CuAlSn2 in P-1, triclinic by DFT (r2SCAN) => mass density 5.50 g/cm3, signed distance to the hull of all other phases (positive above) 98 meV atom⁻¹, cohesive energy 3.52 eV atom⁻¹, density of states at the Fermi level 0.19 per eV per atom
Rb2PaTiTe6 in Fm-3m, cubic by r2SCAN+rVV10 => mass density 5.57 g/cm3, signed distance to the hull of all other phases (positive above) 98 meV atom⁻¹, cohesive energy 3.77 eV atom⁻¹, density of states at the Fermi level 0.34 per eV per atom